arsenic triselenide in C2/m, #12, strontium dopant on an arsenic site, at the 4i position with 3 Se nearest neighbours at 2.47 Å on average
functional: r²SCAN+rVV10 with HSE06 band edges + a hydrogenic model with r²SCAN's band mass
remark: this method missed its lab check
transition level above valence band (0/-1): 0.00 eV
transition level below conduction band (0/-1): 1.06 eV

bixbyite indium oxide in Ia-3, #206, titanium dopant on an indium site neighboring an indium-site vacancy, In sites: CN = 6 to O, d_avg = 2.18 Å, and CN = 6 to O, d_avg = 2.19 Å, M = 1 μB (q = +1), 0 μB (q = 0)
functional: DD-r²SCAN
remark: one charge is never the lowest (negative U)
transition level above valence band (+1/0): 2.32 eV
transition level below conduction band (+1/0): 1.20 eV

zinc blende cadmium telluride in F-43m, #216, antimony dopant on a cadmium site, total magnetization (μB): 1 for q = +2, 0 for q = +1
functional: r²SCAN
remark: one charge would lose its carrier to a band; this method missed its lab check
transition level above valence band (+2/+1): -0.15 eV
transition level below conduction band (+2/+1): 1.33 eV

alpha-quartz silica, interstitial boron, spin state with total moment 1 μB for defect charge +2 and 0 μB for defect charge +1, metastable form of the defect at charge +1
functional: DD-r²SCAN
remark: one charge is never the lowest (negative U)
transition level above valence band (+2/+1): 5.61 eV
transition level below conduction band (+2/+1): 4.97 eV

monoclinic hafnium oxide, interstitial tungsten, minimum-energy configuration at every charge state
functional: DD-r²SCAN
remark: the spin is unsure; not checked against measurements
transition level above valence band (+1/0): 5.02 eV
pressure coefficient of the transition level's height above the valence band (+1/0): -26 meV/GPa
pressure coefficient of the transition level's depth below the conduction band (+1/0): 34 meV/GPa

alpha-Al2O3 in R-3c, vanadium (V, which isn't a vacancy) on Al's site, net spin 1 μB at charge +1 and 2 μB at charge 0
functional: DD-r²SCAN
transition level above valence band (+1/0): 3.23 eV
transition level below conduction band (+1/0): 6.92 eV

beta-silicon nitride in P63/m, #176, boron dopant on a silicon site neighboring a carbon dopant on a silicon site, spin state with total moment 2 μB for defect charge +1 and 1 μB for defect charge 0, metastable form of the defect at charge +1
functional: DD-r²SCAN
transition level above valence band (+1/0): 0.90 eV
transition level below conduction band (+1/0): 6.05 eV

wurtzite zinc oxide in P63mc, #186, iridium dopant on a zinc site, minimum-energy configuration at every charge state
functional: r²SCAN
remark: one charge would lose its carrier to a band; not checked against measurements
transition level above valence band (+3/+2): -0.09 eV
pressure coefficient of the transition level's height above the valence band (+3/+2): -37 meV/GPa
pressure coefficient of the transition level's depth below the conduction band (+3/+2): 48 meV/GPa

IGZO in P2/m, #10, nitrogen dopant on an oxygen site neighboring a zinc antisite on the gallium site, cation-ordered model, O sublattice site surrounded by 1 Ga + 3 In at 2.15 Å on average, spin moment 1 μB at charge +3 and 2 μB at charge +2, higher-energy local minimum at charge +2
functional: HSE06
remark: it has rearranged away from the named sites; an unsure charge correction
transition level above valence band (+3/+2): 2.81 eV
transition level below conduction band (+3/+2): 0.20 eV

hafnium silicate in I41/amd, #141, nitrogen dopant on an oxygen site neighboring a titanium dopant on a hafnium site, minimum-energy configuration at every charge state
functional: HSE06
remark: not checked against measurements
transition level above valence band (0/-1): 2.23 eV
pressure coefficient of the transition level's height above the valence band (0/-1): 14 meV/GPa
pressure coefficient of the transition level's depth below the conduction band (0/-1): 11 meV/GPa

luzonite Ga3AlAs4, silicon dopant on an arsenic site, ordered alloy
functional: r²SCAN with HSE06 band edges
remark: may be too deep; only probably shallow; this method missed its lab check
transition level above valence band (0/-1): 0.11 eV
transition level below conduction band (0/-1): 1.56 eV

Mg3CdTe4 in P-43m, #215, carbon dopant on a cadmium site, ordered alloy
functional: G0W0 from r²SCAN + r²SCAN+rVV10 relaxation energies
remark: spin-orbit coupling matters here, and is left out; the host's gap may be too narrow; not converged with the cell's size; not checked against measurements
transition level above valence band (+2/+1): 0.86 eV
transition level above valence band (+1/0): 1.24 eV